First-principles data

Crystal & Symmetry & System & Theory & Remark & Result \\
\hline
Al(CH$_3$)F$_2$ on Ru(0001) & - & - & RPBE//rev-vdW-DF2 & the same calculation in rev-vdW-DF2 missed its lab check on binding energies; some starts fell apart, so it may be short-lived & ΔG$_{ads}$ (harmonic approximation, 200 °C, 10 Pa) 0.70 eV; ΔG$_{ads}$ (harmonic approximation, 300 °C, 10 Pa) 0.96 eV; ΔG$_{ads}$ (harmonic approximation, 400 °C, 10 Pa) 1.21 eV \\
amorphous Al$_2$O$_3$ surface with an OH density of 7.2 nm⁻² & - & WCl5 adsorbed, 1.11 nm² periodic slab, gas held at 10 Pa & transition-state theory on r2SCAN+rVV10 & not checked against measurements; includes a surface proton's move; one patch of a glass that a learned potential made; the adsorbed molecule has a nearly broken bond; the slab has a lower form & log10(θ) at adsorption-desorption equilibrium for the intact molecule, 250 °C, reactions ignored 0.0 \\
ferroelectric orthorhombic (Pca2_1) ZrO$_2$(111) sandwiched between short-circuited N-terminated VN(111) electrodes & - & 6 cation planes thick, rock-salt VN strained to fit the film, abrupt single-domain model, polarization counted from cubic fluorite, at the interface that the polarization points toward & r2SCAN+rVV10 & not checked against measurements; the electrode is strained by up to 6.5%; an electrode reconstructed & number of contacts per unit area between film O and electrode V atoms 4.4 per nm²; closest O(film)···V(electrode) contact 1.75 Å; average contact length d$_{avg}$ from oxygen in the film to vanadium in the electrode 1.83 Å; number of contacts per unit area between film Zr and electrode N atoms 6.6 per nm²; shortest distance from a film zirconium atom to an electrode nitrogen atom 2.19 Å; average contact length d$_{avg}$ from zirconium in the film to nitrogen in the electrode 2.25 Å \\
the gas-phase reaction SiH3Me + H2O → SiH2Me(OH) + H2 & - & - & PBE0-D3(BJ) & not checked against measurements; the barrier from the reactants' complex may be much higher & ΔH‡ (298 K), one step, relative to separated reactants 139.8 kJ/mol; ΔS$_{act}$ at 298 K, 1 bar (one step, reactants at infinite separation) -133 J/(mol K) \\
the gas-phase dissociative electron attachment e⁻ + GeFI2 → GeI2 + F⁻ & - & - & ωB97M-V//ωB97X-D3(BJ) & not checked against measurements & thermochemical threshold at 0 K 0.09 eV \\
SiHMe3 adsorbed on bare Pt(111) & - & coverage 0.94 per nm², reacted: split into SiC3H9 (on Pt) and H (on Pt), 1 Si-H bond opened & rev-vdW-DF2 & the same calculation in r2SCAN+rVV10 missed its lab check; other products may be lower & reaction energy for chemisorption from the gas, with reaction at the surface (negative = exothermic) -1.93 eV \\
dissociative attachment process e + TaCl$_3$Br$_2$ → Cl⁻ + TaCl$_2$Br$_2$ in the gas phase & - & - & PBE0-D3(BJ)//ωB97X-D3(BJ) & not checked against measurements & thermochemical threshold at 0 K 0.08 eV \\
stack of amorphous HfO2 on monolayer WS2 & - & interface ID: 2 & HISS & one small model of the interface; the same calculation in HSE06 missed its lab check & valence band offset (VBM of monolayer WS2 less that of amorphous HfO2) 1.79 eV; conduction band offset (CBM of amorphous HfO2 less that of monolayer WS2) 2.42 eV \\
reaction AlH2(N(CH3)2)* → AlH(N(CH3)2)* + H* on Al-terminated θ-CuAl2(001) & - & - & r2SCAN+rVV10//rev-vdW-DF2 & the same calculation in rev-vdW-DF2 missed its lab check & forward activation barrier from the adsorbed reactant 0.79 eV; energy of the activated complex relative to the reactant in the gas phase -1.78 eV \\
the gas-phase dissociative electron attachment e⁻ + RuI2(CO)4 → RuI(CO)4⁻ + I & - & - & r2SCAN-D4//ωB97X-D3(BJ) & not checked against measurements & thermochemical threshold at 0 K -0.83 eV \\
gas-phase dissociative ionization e⁻ + SnMe3(SiCl3) → SnMe2(SiCl3)⁺ + CH3 + 2 e⁻ & - & - & r2SCAN-D4//ωB97X-D3(BJ) & not checked against measurements & thermochemical threshold at 0 K 9.48 eV \\
gas-phase CFCl⁺ production via e⁻ + C$_2$F$_3$Cl → CFCl⁺ + CF$_2$ + 2e⁻ & - & parent molecule: chlorotrifluoroethylene & ωB97M-V//ωB97X-D3(BJ) & - & thermochemical threshold at 0 K 13.55 eV \\
gas-phase reaction SnH3(tBu) → SnH4 + Me2C=CH2 & - & - & ωB97M(2)//PBE0-D3(BJ) & not checked against measurements & enthalpy of activation at 298 K (one step) 348.8 kJ/mol \\
O vacancy with 2 H added, near the interface between amorphous SiO$_2$ and the amorphous InGaZnO$_4$ beneath it (model 2) & - & distance from interface 1 into the amorphous InGaZnO$_4$: 0.5 Å & HISS & one site in one model; includes a wider rearrangement of the stack; not checked against measurements & binding energy of 2 H relative to free atoms (positive = bound), in charge state 0 before and after 5.53 eV; −ΔE for the capture of 2 free H atoms, E$_F$ at the CBM of a-InGaZnO$_4$ 5.53 eV \\
the gas-phase dissociation CrOCl3⁻ → CrCl3 + O⁻ & - & - & ωB97M-V//ωB97X-D3(BJ) & not checked against measurements; unsure, as CCSD(T) disagrees & dissociation energy (T = 0 K) 6.69 eV \\
hafnium monosilicide & No. 62 & (111) slab, outer planes as cut: Si/Hf/Hf/Si at depths of 0.0/0.3/0.6/0.9 Å, axes: 6.9 × 3.8 × 5.2 Å & r2SCAN+rVV10//rev-vdW-DF2 & not checked against measurements & surface energy 2.52 J m⁻² \\
the gas-phase dissociative ionization e⁻ + Hf(NMe2)2(OEt) → Hf(NMe2)2 + OEt⁺ (rearranged) + 2 e⁻ & - & - & ωB97M-V//ωB97X-D3(BJ) & not checked against measurements & thermochemical threshold at 0 K 11.10 eV \\
zinc blende gallium(III) arsenide & No. 216 & As monovacancy, charge 0, spin 1/2, about Cs symmetry, nucleus: Ga with 3 As at 2.50 to 2.63 Å and 1 Ga at 2.90 Å, 3.59 Å from the atom with the most spin, mean of 2 alike & DD-PBE0 on HSE06 geometries & this charge is never the stable one & spin density integrated over the atom's Voronoi cell 0.045 electrons \\
antipolar orthorhombic (Pbca) HfO2 with La on 12.5% of the cation sites, Ce on 6.25% of the cation sites and compensating vacancies on 3.12% of the O sites & - & stress-free, one quasi-random Hf26La4Ce2O62 cell & HSE06 on r2SCAN+rVV10 geometries & not checked against measurements & computed band gap (counting any defect levels) 3.85 eV \\
the aqueous cleavage of the Si-N bond of Si(NH2)3-N(SiH3)2 (a cluster model of silicon nitride) by NH2OH (by its O) & - & 3 further explicit waters, etchant at 1 mol/L, associative path & ωB97M-V/C-PCM//B3LYP-D4 & this method missed its lab check; ωB97M-V's Si-N barriers are far below those from measured etch rates & Δ‡G at 25 °C (greatest increase from the reactants or any preceding local minimum) 85.5 kJ/mol; log10 of the Eyring rate constant per bond (s⁻¹) at 25 °C and 1 M etchant -2.2 \\
HZO & No. 7 & interstitial H atom neighboring a Hf monovacancy, ordered alloy, lowest-energy configuration for each charge state & HSE & not checked against measurements & defect level E(-1/-3) − E$_v$, hydrostatic strain with ΔV/V₀ = -1.5% 1.700 eV; defect level E(-1/-3) − E$_v$, hydrostatic strain with ΔV/V₀ = +1.5% 1.654 eV; Fermi level above E$_V$ at which the stable charge state changes between -1 and -3, with -2% biaxial strain in the (001) plane 1.733 eV; Fermi level above E$_V$ at which the stable charge state changes between -1 and -3, with +2% biaxial strain in the (001) plane 1.622 eV; ε(-1/-3) − E$_{VBM}$ under [100] uniaxial stress at -1% strain 1.695 eV; ε(-1/-3) − E$_{VBM}$ under [100] uniaxial stress at +1% strain 1.658 eV \\
zincite (zinc(II) oxide) & - & substitutional N impurity at the O site neighboring a substitutional Al impurity at the Zn site, charge 0, atom: Al with 1 N at 1.81 Å and 3 O at 1.81 Å, part of the defect & HSE06 ΔSCF on r2SCAN geometries & such values missed their lab check, which had only other elements & Al 2p binding energy minus that of aluminum substituting for zinc in charge state +1 -1.20 eV \\
wurtzite AlN & P63mc & interstitial Al, in its lowest form at each charge & r²SCAN & not checked against measurements & defect relaxation volume for q = 0 19.7 Å3; biaxial strain coefficient of the formation energy, (001) plane, tensile strain positive, charge state q = 0 -76 meV/%; strain derivative of the defect formation energy for uniaxial stress along [100] (tensile strain positive), charge state 0, minimum over defect orientations -63 meV/%; strain sensitivity of the defect formation energy under [100] uniaxial tensile stress, signed maximum over orientations (q = 0) -9 meV/% \\
gas-phase dissociative electron attachment e⁻ + HiPr-fmd → CH3CHNHCHNCH(CH3)2 + CH3⁻ & - & parent molecule: N,N'-diisopropylformamidine & B2GP-PLYP-D3(BJ)//ωB97X-D3(BJ) & not checked against measurements & thermochemical threshold at 0 K 3.43 eV \\